DFT results

compound & space group & theory & conduction-band effective mass [m₀] \\
\hline
tetragonal In$_5$GaP$_6$ & No. 115 & GGA-PBE & 0.05 \\